Relaxed structures from a DFT study of these cases:
- an O vacancy with added F near the interface of amorphous Al2O3 on amorphous SiO2
- an O vacancy near the interface of amorphous Al2O3 on amorphous SiO2

They can include metastable forms and reference structures, such as a clean host or a free molecule. Learned potentials proposed many of the starting structures, and made any amorphous part.

A periodic cell (Al52FO147Si35, net moment 1 μB), relaxed in r2SCAN:
235
Lattice="11 0 0 0 11 0 0 0 24.3453" pbc="T T T"
Al 2.393 8.423 0.033
Al 5.364 0.995 0.127
Al 2.509 2.911 0.128
O 2.886 6.345 0.184
Si 7.132 7.414 0.253
O 4.2 8.702 0.344
O 1.055 1.954 0.368
Si 8.903 5.147 0.407
O 4.082 2.156 0.497
Al 6.003 4.812 0.582
O 2.399 10.299 0.599
Al 0.893 0.216 0.765
Al 10.52 2.799 0.85
O 7.655 4.343 1.135
O 9.448 1.525 1.19
O 6.071 6.538 1.179
Al 9.854 7.764 1.222
O 8.094 8.304 1.256
O 9.554 6.037 1.635
Al 3.853 9.999 1.615
O 5.149 0.19 1.735
O 1.87 8.002 1.682
O 2.651 3.704 1.754
Al 2.393 6.32 1.919
O 5.443 4.101 2.073
Al 4.179 2.938 2.172
O 10.921 3.534 2.405
O 0.625 10.859 2.51
Al 8.513 1.252 2.58
O 10.516 8.527 2.599
O 7.498 10.822 2.795
O 1.191 5.535 2.921
Al 5.439 6.771 2.919
O 5.795 8.463 2.947
Al 7.416 9.078 2.857
Al 1.264 9.186 2.873
Al 7.137 4.099 2.995
Al 10.328 5.148 2.978
O 7.09 2.262 3.1
Al 1.529 3.682 3.175
O 3.691 6.432 3.177
O 3.078 9.865 3.182
Al 5.931 0.854 3.266
O 4.422 1.989 3.632
O 8.765 4.382 3.676
Al 0.326 0.873 3.93
O 1.671 1.989 3.868
O 6.372 5.604 3.929
O 9.598 1.335 3.983
O 8.376 8.351 4.113
O 10.183 6.25 4.329
Al 10.199 7.984 4.325
O 2.755 4.071 4.431
O 0.997 8.535 4.5
Al 3.864 10.275 4.694
O 5.548 10.828 4.691
Al 3.033 5.755 4.776
Al 3.152 2.336 4.983
Al 9.13 5.16 5.328
Al 9.417 2.308 5.452
O 10.902 3.21 5.459
O 0.25 10.89 5.464
O 2.992 0.531 5.602
O 3.561 8.797 5.634
O 4.409 5.697 5.819
Al 6.228 5.931 5.761
Al 7.905 8.207 5.861
O 8.026 6.365 6.022
Al 1.864 8.322 5.973
O 8.381 3.61 6.053
O 1.989 6.579 6.121
O 7.989 10.038 6.093
Al 6.516 0.016 6.231
O 6.109 7.711 6.165
O 9.892 8.353 6.151
Al 9.71 10.367 6.474
Al 1.594 0.151 6.59
O 6.56 1.652 6.637
O 3.517 2.951 6.683
O 10.301 5.42 6.712
O 9.494 1.18 6.791
Al 4.738 8.511 6.903
Al 10.981 3.872 7.049
O 6.102 4.582 7.024
Al 7.117 3.158 7.163
Al 4.334 4.536 7.263
O 5.628 9.976 7.279
O 1.672 9.512 7.352
Al 9.769 6.86 7.56
O 1.255 1.429 7.734
O 1.544 4.214 7.698
Al 1.821 5.932 7.832
O 8.579 8.118 8.243
O 10.079 10.413 8.249
Al 2.516 2.79 8.26
O 3.53 5.858 8.334
Al 10.486 1.267 8.367
O 10.118 3.084 8.418
O 0.421 6.953 8.436
O 3.981 8.761 8.523
O 8.731 5.728 8.759
O 7.365 3.309 8.97
O 4.243 3.588 8.975
Al 2.415 9.392 9.01
Al 5.686 9.599 9.023
Al 8.877 9.581 9.251
Al 8.979 4.077 9.354
Al 7.716 7.038 9.389
O 7.309 10.352 9.401
O 6.163 7.9 9.628
O 5.043 0.122 9.734
Al 5.821 3.636 9.835
O 1.902 2.719 9.948
O 2.415 10.859 9.979
Al 3.696 5.324 10.131
O 10.82 0.985 10.21
O 1.732 5.446 10.161
Al 0.669 6.874 10.21
O 1.887 8.203 10.282
O 5.585 5.264 10.408
Al 6.647 0.635 10.55
Al 1.574 1.235 10.834
O 9.739 4.218 10.918
O 9.579 9.801 10.901
O 8.289 1.162 10.971
O 5.941 2.417 11.127
O 3.983 6.852 11.127
Al 4.004 10.828 11.124
O 7.758 6.683 11.153
Al 5.85 6.934 11.23
O 10.353 7.248 11.214
Si 9.659 0.394 11.254
Al 1.482 3.959 11.273
Si 8.92 7.893 11.524
Si 2.914 7.974 11.608
O 3.284 4.147 11.685
O 3.667 9.316 11.876
O 5.772 10.933 11.976
O 3.06 0.982 12.083
O 0.909 2.366 12.198
O 7.557 4.052 12.313
Si 9.143 4.337 12.411
Si 6.418 2.99 12.631
O 0.852 4.955 12.597
O 1.961 7.383 12.749
O 10.185 0.603 12.763
O 5.987 7.767 12.786
O 8.531 8.405 13.008
F 9.27 5.703 13.18
Si 10.762 2.022 13.332
O 5.263 3.869 13.347
Si 3.659 4.04 13.284
O 9.692 3.195 13.388
Si 6.056 0.269 13.535
O 6.838 1.708 13.535
Si 1.591 6 13.547
Si 3.202 1.126 13.719
Si 7.069 8.433 13.766
O 3.055 2.71 14.013
O 3.024 5.329 14.033
O 4.618 0.543 14.218
O 6.825 10.021 14.16
O 2.09 0.228 14.456
O 0.637 6.437 14.751
O 0.133 1.785 14.878
O 7.136 7.72 15.22
Si 1.033 0.663 15.609
Si 10.967 6.548 16.194
O 0.206 10.408 16.151
O 9.798 5.448 16.437
O 10.321 8.016 16.438
O 1.819 1.329 16.828
Si 6.898 7.85 16.813
O 5.41 7.324 17.186
O 1.142 6.316 17.268
O 7.119 9.426 17.268
Si 10.682 9.357 17.263
O 8.171 1.193 17.602
O 7.793 6.729 17.563
O 1.735 3.776 17.656
Si 8.848 5.529 17.757
O 3.239 8.379 17.91
O 8.208 4.021 17.962
Si 1.878 2.253 18.13
O 9.453 9.982 18.084
Si 7.971 10.592 18.069
Si 1.877 5.275 18.236
O 3.432 5.734 18.24
Si 4.243 7.151 18.261
O 0.736 8.994 18.415
Si 8.023 2.524 18.591
O 3.312 2.021 18.851
O 9.763 6.081 18.983
Si 2.22 9.015 18.986
O 0.757 1.771 19.222
O 6.533 2.289 19.224
O 2.605 10.535 19.279
O 7.273 10.761 19.534
O 1.137 5.258 19.689
O 4.747 7.281 19.817
Si 3.334 0.807 19.927
O 9.062 2.428 19.857
Si 6.339 0.951 20.143
O 4.834 0.409 20.223
Si 10.692 5.749 20.27
O 2.356 8.109 20.325
Si 0.811 1.418 20.823
Si 3.691 7.52 21.037
O 9.751 4.707 21.062
O 2.401 1.262 21.198
Si 9.582 3.142 21.233
O 0.007 0.104 21.284
O 0.005 6.845 21.381
O 0.066 2.603 21.622
O 6.645 1.327 21.653
O 3.396 6.194 21.9
O 4.323 8.628 22.031
O 9.926 8.986 22.125
O 8.542 2.872 22.437
Si 10.132 10.524 22.538
Si 0.023 7.884 22.604
O 8.713 0.264 22.724
Si 7.724 1.528 22.82
O 1.535 8.373 22.906
O 2.499 4.07 23.234
Si 3.439 5.368 23.289
Si 5.065 9.147 23.336
O 5.138 10.719 23.36
O 6.479 8.364 23.507
O 4.969 4.909 23.595
O 8.009 6.231 23.878
O 10.505 7.371 24.049
O 10.856 10.515 23.965
O 6.888 1.735 24.183
O 10.015 4.166 24.221

A periodic cell (Al52FO147Si35, charge -1), relaxed in r2SCAN:
235
Lattice="11 0 0 0 11 0 0 0 24.3453" pbc="T T T"
Al 2.371 8.411 0.068
Al 5.334 0.989 0.152
Al 2.469 2.89 0.158
O 2.847 6.328 0.231
Si 7.095 7.414 0.252
O 1.012 1.93 0.357
Si 8.862 5.151 0.417
O 4.178 8.693 0.373
O 4.053 2.15 0.513
Al 5.952 4.818 0.591
O 2.383 10.288 0.609
Al 0.868 0.192 0.767
Al 10.48 2.792 0.839
O 7.607 4.343 1.126
O 9.402 1.517 1.166
O 6.035 6.542 1.181
Al 9.814 7.76 1.262
O 8.055 8.313 1.25
Al 3.832 9.982 1.649
O 9.502 6.035 1.652
O 1.844 7.998 1.712
O 5.12 0.18 1.752
O 2.6 3.673 1.777
Al 2.352 6.314 1.962
O 5.398 4.102 2.079
Al 4.138 2.939 2.195
O 10.885 3.519 2.392
O 0.61 10.84 2.511
Al 8.486 1.259 2.574
O 10.493 8.528 2.625
Al 7.371 9.089 2.848
O 7.472 10.83 2.792
O 1.142 5.516 2.929
Al 5.399 6.776 2.933
O 5.749 8.474 2.93
Al 1.243 9.17 2.915
Al 7.101 4.106 3.003
Al 10.287 5.129 2.986
O 7.061 2.266 3.098
Al 1.476 3.668 3.209
O 3.655 6.428 3.203
O 3.053 9.846 3.21
Al 5.906 0.854 3.287
O 4.402 1.977 3.636
O 8.732 4.373 3.672
Al 0.313 0.848 3.931
O 1.644 1.972 3.883
O 6.352 5.612 3.916
O 9.595 1.343 3.958
O 8.343 8.365 4.09
O 10.137 6.258 4.31
O 2.738 4.057 4.423
Al 10.17 7.984 4.351
O 0.975 8.506 4.54
Al 3.857 10.238 4.725
O 5.535 10.812 4.702
Al 3.013 5.735 4.82
Al 3.137 2.313 4.984
Al 9.115 5.182 5.343
Al 9.413 2.365 5.4
O 10.871 3.328 5.365
O 0.248 10.869 5.454
O 2.978 0.503 5.599
O 3.551 8.765 5.661
O 4.412 5.679 5.813
Al 6.219 5.93 5.768
Al 7.865 8.21 5.821
O 8.373 3.632 6.037
O 7.994 6.383 6.003
Al 1.856 8.281 6.016
O 6.081 7.718 6.137
O 7.969 10.038 6.106
O 1.997 6.547 6.16
O 9.822 8.354 6.163
Al 6.491 0.008 6.262
Al 9.691 10.414 6.451
Al 1.591 0.116 6.604
O 6.56 1.653 6.611
O 3.535 2.93 6.643
O 9.503 1.229 6.723
O 10.291 5.478 6.704
Al 4.722 8.481 6.947
Al 0.004 3.939 6.987
O 6.109 4.564 6.988
Al 7.128 3.153 7.154
Al 4.354 4.507 7.251
O 5.611 9.945 7.292
O 1.697 9.491 7.377
O 1.578 4.215 7.629
Al 9.794 6.905 7.61
O 1.276 1.456 7.675
Al 1.847 5.914 7.941
Al 2.543 2.788 8.219
O 10.166 10.504 8.185
Al 10.527 1.334 8.322
O 10.144 3.122 8.332
O 3.583 5.83 8.327
O 0.47 7.024 8.395
O 8.805 8.173 8.502
O 4.003 8.696 8.586
O 8.773 5.724 8.763
O 7.389 3.32 8.94
O 4.284 3.53 8.909
Al 5.796 9.567 9.046
Al 2.426 9.36 9.057
Al 8.982 9.75 9.247
Al 9.017 4.068 9.333
O 7.375 10.45 9.279
O 5.088 0.129 9.653
Al 8.125 7.071 9.734
O 6.405 7.965 9.738
Al 5.838 3.654 9.797
O 1.913 2.764 9.893
O 2.428 10.897 9.914
O 1.689 5.498 10.028
Al 3.725 5.355 10.123
O 10.851 1.083 10.173
Al 0.554 6.918 10.191
O 5.557 5.256 10.39
O 1.799 8.224 10.388
Al 6.684 0.692 10.456
Al 1.592 1.288 10.793
O 8.297 1.31 10.842
O 9.914 7.17 10.756
O 9.859 4.126 10.866
O 9.533 9.957 10.879
Al 4.039 10.872 11.031
O 5.964 2.429 11.079
O 3.973 6.893 11.052
Si 9.643 0.522 11.202
Al 1.454 4.025 11.194
Al 5.89 6.93 11.211
O 7.69 6.548 11.336
O 3.284 4.174 11.605
Si 2.949 8.005 11.638
O 3.696 9.369 11.772
O 5.826 10.943 11.88
O 3.082 1.009 12.007
O 0.959 2.467 12.173
O 7.694 3.977 12.304
Si 9.199 6.882 12.316
Si 9.24 4.541 12.351
O 0.942 5.16 12.47
Si 6.507 2.971 12.573
O 10.095 0.847 12.72
O 5.818 7.749 12.789
O 2.185 7.484 12.938
F 10.621 7.357 13.027
O 5.333 3.867 13.245
Si 3.729 4.024 13.189
Si 10.779 2.207 13.301
O 8.4 7.972 13.267
Si 6.094 0.223 13.449
O 6.862 1.672 13.491
O 9.887 3.521 13.451
Si 3.241 1.114 13.643
Si 1.709 6.049 13.562
Si 6.923 8.323 13.792
O 3.145 2.696 13.946
O 3.122 5.292 13.97
O 4.639 0.474 14.124
O 6.856 9.964 14.065
O 2.096 0.246 14.377
O 0.171 1.859 14.831
O 0.893 6.22 14.931
O 6.779 7.71 15.294
Si 1.038 0.693 15.52
O 0.172 10.459 16.067
Si 0.068 6.5 16.255
O 10.456 7.999 16.368
O 9.851 5.443 16.476
O 1.852 1.306 16.76
Si 6.796 7.809 16.884
Si 10.689 9.38 17.168
O 7.008 9.393 17.34
O 5.412 7.148 17.4
O 1.099 6.302 17.481
O 7.853 6.756 17.523
O 8.145 1.172 17.591
O 1.627 3.71 17.714
Si 8.86 5.525 17.761
O 8.205 4.013 17.94
O 3.166 8.191 17.91
O 9.399 9.927 17.958
Si 1.842 2.168 18.1
Si 7.931 10.565 18.053
Si 1.811 5.176 18.364
O 3.383 5.582 18.405
Si 4.176 7.009 18.379
O 0.731 9.116 18.366
Si 8.018 2.515 18.57
O 3.268 1.99 18.855
Si 2.205 8.97 18.939
O 0.728 1.569 19.147
O 9.717 6.031 19.053
O 6.531 2.295 19.215
O 2.779 10.442 19.158
O 7.29 10.77 19.546
O 9.058 2.413 19.839
O 1.057 5.118 19.808
Si 3.341 0.743 19.891
O 4.639 7.249 19.928
Si 6.356 0.967 20.15
O 4.848 0.452 20.268
O 2.252 8.133 20.336
Si 10.621 5.672 20.35
Si 0.773 1.336 20.768
O 2.344 1.084 21.149
O 9.639 4.66 21.142
Si 3.558 7.539 21.105
Si 9.611 3.074 21.227
O 10.839 0.147 21.315
O 0.159 2.647 21.473
O 10.977 6.756 21.461
O 6.688 1.367 21.649
O 3.27 6.207 21.959
O 4.216 8.651 22.077
O 9.934 8.93 22.113
O 8.721 2.648 22.5
Si 0.011 7.839 22.642
Si 10.053 10.462 22.572
O 8.57 0.054 22.821
Si 7.727 1.427 22.865
O 1.522 8.336 22.933
O 2.455 4.052 23.267
Si 3.378 5.36 23.327
Si 5.021 9.147 23.356
O 5.127 10.717 23.372
O 6.427 8.342 23.492
O 4.921 4.919 23.598
O 7.982 6.239 23.879
O 10.827 10.486 23.971
O 10.487 7.375 24.096
O 6.86 1.719 24.192
O 9.976 4.176 24.228

A periodic cell (Al52FO147Si35, net moment 1 μB), relaxed in r2SCAN:
235
Lattice="11 0 0 0 11 0 0 0 24.3453" pbc="T T T"
Al 2.382 8.39 0.045
Al 5.343 0.982 0.134
Al 2.489 2.893 0.147
O 2.866 6.321 0.198
Si 7.122 7.401 0.24
O 1.04 1.929 0.371
Si 8.894 5.137 0.407
O 4.189 8.677 0.355
O 4.064 2.144 0.511
Al 5.989 4.798 0.575
O 2.387 10.271 0.604
Al 0.883 0.19 0.763
Al 10.51 2.788 0.844
O 7.642 4.333 1.131
O 9.429 1.52 1.174
O 6.058 6.527 1.165
Al 9.846 7.745 1.231
O 8.085 8.294 1.244
O 9.54 6.021 1.644
Al 3.84 9.976 1.622
O 5.13 0.173 1.741
O 1.855 7.974 1.694
O 2.622 3.686 1.777
Al 2.371 6.29 1.933
O 5.426 4.09 2.067
Al 4.159 2.934 2.183
O 10.91 3.526 2.396
O 0.62 10.834 2.51
Al 8.499 1.256 2.568
O 10.511 8.511 2.605
Al 7.4 9.083 2.822
O 7.486 10.825 2.781
Al 5.415 6.762 2.902
O 5.786 8.453 2.936
Al 1.254 9.159 2.885
Al 7.122 4.098 2.992
Al 10.309 5.128 2.994
O 1.18 5.519 2.965
O 7.076 2.259 3.102
Al 1.499 3.662 3.212
O 3.672 6.418 3.179
O 3.063 9.836 3.19
Al 5.917 0.847 3.264
O 4.409 1.976 3.635
O 8.749 4.366 3.685
Al 0.316 0.842 3.923
O 1.646 1.97 3.904
O 6.354 5.602 3.905
O 9.602 1.347 3.963
O 8.377 8.393 4.086
O 10.153 6.259 4.32
Al 10.183 7.985 4.338
O 2.747 4.049 4.449
O 0.969 8.527 4.529
Al 3.853 10.251 4.699
O 5.536 10.807 4.679
Al 2.999 5.743 4.783
Al 3.154 2.315 4.993
Al 9.12 5.189 5.344
Al 9.415 2.387 5.388
O 10.869 3.359 5.367
O 0.236 10.876 5.463
O 2.985 0.507 5.607
O 3.542 8.778 5.643
Al 6.208 5.934 5.737
O 4.396 5.695 5.795
Al 7.866 8.209 5.792
O 7.977 6.386 5.961
Al 1.853 8.301 5.994
O 8.372 3.644 6.057
O 7.964 10.034 6.116
Al 6.484 0.011 6.226
O 1.981 6.566 6.163
O 6.086 7.721 6.169
O 9.82 8.333 6.197
Al 9.677 10.44 6.454
Al 1.585 0.128 6.597
O 6.54 1.651 6.597
O 9.5 1.253 6.724
O 3.55 2.932 6.684
O 10.285 5.495 6.731
Al 4.708 8.496 6.922
Al 0.019 3.959 6.982
O 6.096 4.583 6.992
Al 7.096 3.154 7.128
Al 4.339 4.546 7.244
O 5.583 9.978 7.268
O 1.664 9.494 7.372
Al 9.82 6.945 7.618
O 1.27 1.453 7.694
O 1.588 4.23 7.651
Al 1.865 5.937 7.924
Al 2.531 2.791 8.233
O 10.11 10.516 8.198
Al 10.509 1.342 8.326
O 10.153 3.144 8.332
O 3.605 5.902 8.311
O 0.449 6.958 8.489
O 8.796 8.156 8.575
O 3.977 8.753 8.556
O 8.637 5.752 8.651
O 7.373 3.301 8.93
O 4.266 3.633 8.97
Al 2.399 9.371 9.041
Al 5.69 9.613 9.012
Al 8.977 4.127 9.213
Al 8.946 9.75 9.274
O 7.306 10.383 9.341
Al 7.74 7.037 9.419
O 6.211 7.929 9.648
O 5.035 0.141 9.705
Al 5.851 3.657 9.819
O 1.949 2.725 9.926
O 2.399 10.859 9.979
Al 3.764 5.343 10.097
O 1.806 5.448 10.059
O 10.822 1.093 10.187
Al 0.673 6.84 10.272
O 1.884 8.187 10.34
O 5.646 5.295 10.393
Al 6.635 0.643 10.513
Al 1.573 1.255 10.823
O 9.748 4.407 10.763
O 8.248 1.193 10.934
O 9.56 9.924 10.874
O 5.916 2.437 11.112
O 4.004 6.851 11.136
Al 4.007 10.844 11.099
Si 9.657 0.479 11.244
Al 1.569 3.982 11.235
O 7.792 6.727 11.152
Al 5.862 6.967 11.238
O 10.336 7.265 11.234
Si 2.949 7.985 11.635
O 3.346 4.159 11.672
O 3.728 9.321 11.837
O 5.783 10.939 11.944
Si 9.183 3.577 12.035
O 3.07 0.977 12.076
Si 9.05 7.085 12.15
O 0.987 2.424 12.203
O 7.63 3.983 12.3
O 0.939 5.102 12.447
Si 6.416 2.991 12.615
O 10.209 0.69 12.759
O 6.013 7.767 12.798
O 2.058 7.454 12.853
F 9.249 5.852 13.126
O 8.574 8.268 13.136
Si 10.828 2.09 13.347
O 5.315 3.929 13.334
Si 3.703 4.041 13.276
Si 6.078 0.254 13.504
O 6.823 1.711 13.525
O 9.904 3.414 13.488
Si 1.637 6.025 13.54
Si 3.236 1.103 13.71
Si 7.083 8.425 13.8
O 3.143 2.692 14.004
O 3.032 5.299 14.043
O 6.896 10.031 14.117
O 4.641 0.482 14.201
O 2.121 0.217 14.454
O 0.628 6.382 14.73
O 0.193 1.794 14.886
O 7.05 7.733 15.261
Si 1.061 0.643 15.606
O 0.214 10.392 16.126
Si 10.966 6.515 16.18
O 9.781 5.437 16.441
O 10.341 7.995 16.411
O 1.845 1.28 16.844
Si 6.861 7.843 16.855
O 5.392 7.284 17.237
Si 10.678 9.343 17.235
O 1.137 6.273 17.256
O 7.072 9.421 17.307
O 8.152 1.186 17.607
O 7.792 6.734 17.577
O 1.714 3.733 17.663
Si 8.836 5.523 17.764
O 3.205 8.329 17.919
O 8.192 4.016 17.974
O 9.434 9.966 18.036
Si 1.875 2.212 18.141
Si 7.957 10.586 18.075
Si 1.856 5.233 18.239
O 3.412 5.687 18.262
Si 4.21 7.109 18.291
O 0.716 8.995 18.409
Si 8.008 2.517 18.599
O 3.304 2.001 18.875
O 9.752 6.067 18.993
Si 2.197 8.992 18.987
O 0.749 1.72 19.225
O 6.522 2.28 19.238
O 2.617 10.503 19.275
O 7.289 10.76 19.555
O 1.114 5.225 19.692
O 4.705 7.254 19.846
Si 3.331 0.775 19.938
O 9.054 2.412 19.86
O 4.835 0.385 20.233
Si 6.336 0.94 20.157
Si 10.676 5.724 20.279
O 2.317 8.096 20.335
Si 0.801 1.383 20.829
O 9.731 4.684 21.071
Si 3.645 7.505 21.057
O 2.388 1.214 21.208
Si 9.578 3.116 21.238
O 10.979 0.084 21.299
O 10.997 6.814 21.394
O 0.068 2.587 21.613
O 6.631 1.32 21.668
O 3.35 6.178 21.917
O 4.285 8.612 22.047
O 9.912 8.954 22.134
O 8.552 2.831 22.451
Si 0.013 7.856 22.614
Si 10.108 10.493 22.551
O 8.683 0.22 22.741
Si 7.713 1.501 22.836
O 1.522 8.349 22.918
O 2.476 4.048 23.25
Si 3.414 5.346 23.299
Si 5.044 9.131 23.343
O 5.115 10.704 23.369
O 6.462 8.351 23.499
O 4.948 4.893 23.592
O 8.003 6.219 23.873
O 10.835 10.486 23.978
O 10.498 7.343 24.06
O 6.871 1.716 24.195
O 10.007 4.158 24.218

A periodic cell (Al52FO147Si35, charge -1), relaxed in r2SCAN:
235
Lattice="11 0 0 0 11 0 0 0 24.3453" pbc="T T T"
Al 2.385 8.453 0.035
Al 5.36 0.994 0.128
Al 2.496 2.91 0.122
O 2.883 6.347 0.182
Si 7.122 7.42 0.285
O 4.193 8.709 0.345
O 1.037 1.957 0.359
Si 8.883 5.144 0.409
O 4.067 2.145 0.483
Al 5.984 4.817 0.588
O 2.406 10.315 0.599
Al 0.893 0.221 0.777
Al 10.497 2.791 0.856
O 7.635 4.342 1.13
O 9.428 1.513 1.198
O 6.047 6.539 1.188
Al 9.84 7.765 1.242
O 8.082 8.295 1.298
O 9.55 6.033 1.624
Al 3.855 10.001 1.631
O 5.151 0.193 1.735
O 2.642 3.692 1.742
O 1.856 8.016 1.672
Al 2.382 6.336 1.919
O 5.426 4.08 2.061
Al 4.163 2.921 2.168
O 10.903 3.526 2.403
O 0.62 10.855 2.514
Al 8.508 1.24 2.604
O 10.499 8.528 2.617
O 7.493 10.809 2.822
O 1.168 5.53 2.874
Al 5.419 6.774 2.939
Al 7.416 9.062 2.938
Al 1.253 9.181 2.887
Al 7.119 4.092 2.999
Al 10.314 5.145 2.971
O 5.783 8.463 2.956
O 7.079 2.254 3.098
Al 1.517 3.683 3.159
O 3.668 6.441 3.185
O 3.077 9.865 3.19
Al 5.924 0.847 3.283
O 4.411 1.984 3.63
O 8.751 4.386 3.657
O 1.668 1.986 3.839
Al 0.327 0.868 3.947
O 6.345 5.584 3.915
O 9.599 1.331 3.994
O 8.365 8.326 4.189
O 10.188 6.235 4.324
O 2.728 4.079 4.416
Al 10.185 7.974 4.353
O 1.013 8.507 4.492
Al 3.854 10.266 4.716
O 5.538 10.826 4.707
Al 3.018 5.756 4.799
Al 3.13 2.336 4.975
Al 9.122 5.142 5.321
Al 9.433 2.265 5.493
O 10.921 3.16 5.485
O 0.254 10.882 5.47
O 2.974 0.533 5.598
O 3.543 8.794 5.655
O 4.401 5.673 5.816
Al 6.223 5.917 5.758
O 8.39 3.577 6.038
O 8.008 6.323 5.991
Al 7.904 8.19 6.018
Al 1.835 8.319 5.996
O 1.985 6.574 6.147
O 8.009 10.05 6.071
Al 6.533 0 6.248
O 6.08 7.683 6.167
O 9.98 8.352 6.158
Al 9.717 10.323 6.528
Al 1.587 0.154 6.604
O 6.573 1.636 6.659
O 3.493 2.947 6.658
O 10.299 5.405 6.697
O 9.508 1.146 6.829
Al 4.729 8.497 6.922
O 6.098 4.552 6.995
Al 10.977 3.861 7.063
Al 7.13 3.15 7.171
Al 4.335 4.509 7.258
O 5.649 9.946 7.288
O 1.663 9.519 7.365
Al 9.768 6.85 7.55
O 1.54 4.208 7.707
O 1.252 1.425 7.753
Al 1.82 5.922 7.87
O 8.409 8.11 7.976
Al 2.52 2.784 8.263
O 3.538 5.825 8.341
O 10.062 10.361 8.298
Al 10.473 1.247 8.403
O 10.1 3.09 8.427
O 0.414 6.96 8.443
O 3.966 8.762 8.53
O 8.79 5.781 8.775
O 4.253 3.524 8.933
O 7.371 3.347 8.971
Al 2.406 9.398 9.024
Al 5.713 9.576 9.039
Al 8.985 4.119 9.37
Al 7.776 7.135 9.396
Al 8.893 9.458 9.361
O 7.333 10.319 9.431
O 6.147 7.88 9.632
O 5.059 0.118 9.716
Al 5.807 3.612 9.825
O 1.915 2.74 9.955
O 2.418 10.879 9.976
Al 3.685 5.334 10.146
O 10.832 1.062 10.222
O 1.726 5.459 10.151
Al 0.647 6.886 10.226
O 1.877 8.21 10.297
O 5.528 5.216 10.417
Al 6.672 0.614 10.537
Al 1.579 1.258 10.835
O 9.748 4.231 10.941
O 9.674 9.889 10.934
O 8.288 1.206 10.957
O 5.933 2.402 11.123
O 7.717 6.561 11.139
O 3.978 6.857 11.114
Al 4.013 10.84 11.102
Al 5.873 6.88 11.207
Si 9.667 0.449 11.257
Al 1.474 3.976 11.273
O 10.387 7.183 11.315
Si 8.903 7.83 11.376
Si 2.928 7.985 11.607
O 3.274 4.154 11.693
O 3.67 9.335 11.862
O 5.773 10.928 11.961
O 3.071 0.992 12.078
O 0.93 2.396 12.215
O 7.566 4.017 12.327
Si 9.135 4.375 12.427
Si 6.419 2.967 12.623
O 0.87 4.98 12.602
O 10.156 0.69 12.781
O 2.011 7.406 12.785
O 5.948 7.721 12.774
O 8.482 8.395 12.865
F 9.223 5.725 13.225
Si 10.771 2.08 13.344
O 5.266 3.849 13.344
Si 3.664 4.033 13.284
O 9.73 3.274 13.431
Si 6.058 0.244 13.521
O 6.832 1.687 13.538
Si 1.618 6.016 13.547
Si 3.213 1.121 13.711
Si 7.074 8.403 13.689
O 3.069 2.702 14.025
O 3.036 5.32 14.049
O 6.82 9.986 14.132
O 4.62 0.518 14.213
O 2.094 0.232 14.455
O 0.666 6.449 14.758
O 0.154 1.821 14.891
O 7.166 7.708 15.171
Si 1.042 0.683 15.6
Si 10.983 6.562 16.186
O 0.212 10.429 16.152
O 9.822 5.453 16.439
O 10.33 8.028 16.434
O 1.83 1.336 16.831
Si 6.916 7.851 16.755
O 5.425 7.344 17.167
O 7.144 9.429 17.221
O 1.149 6.342 17.277
Si 10.693 9.37 17.254
O 7.799 6.732 17.532
O 8.184 1.198 17.583
O 1.749 3.796 17.656
Si 8.858 5.541 17.744
O 3.261 8.406 17.912
O 8.22 4.03 17.954
Si 7.98 10.592 18.035
Si 1.889 2.269 18.122
O 9.464 9.989 18.082
Si 1.886 5.296 18.234
O 3.442 5.757 18.235
Si 4.263 7.171 18.249
O 0.749 9.004 18.407
Si 8.035 2.528 18.573
O 3.321 2.036 18.846
O 9.759 6.101 18.98
Si 2.231 9.028 18.984
O 0.768 1.795 19.221
O 6.545 2.291 19.207
O 2.6 10.55 19.289
O 7.265 10.753 19.493
O 1.139 5.276 19.686
O 9.073 2.428 19.84
O 4.76 7.29 19.81
Si 3.338 0.823 19.922
Si 6.347 0.946 20.116
O 4.838 0.416 20.204
Si 10.691 5.764 20.265
O 2.37 8.117 20.32
Si 0.821 1.437 20.82
O 9.749 4.712 21.043
Si 3.703 7.522 21.033
O 2.412 1.289 21.195
Si 9.579 3.148 21.219
O 0.028 0.118 21.279
O 10.997 6.848 21.39
O 6.662 1.302 21.627
O 0.062 2.615 21.618
O 3.397 6.195 21.893
O 4.34 8.621 22.032
O 9.937 9.004 22.107
O 8.524 2.884 22.409
Si 10.15 10.538 22.534
Si 0.018 7.897 22.609
O 8.736 0.286 22.718
Si 7.723 1.532 22.804
O 1.535 8.376 22.903
O 2.495 4.074 23.227
Si 3.434 5.373 23.289
Si 5.068 9.15 23.345
O 5.136 10.722 23.352
O 6.483 8.376 23.533
O 4.964 4.913 23.587
O 7.995 6.242 23.89
O 10.873 10.521 23.958
O 10.488 7.407 24.054
O 6.877 1.74 24.157
O 9.987 4.153 24.217
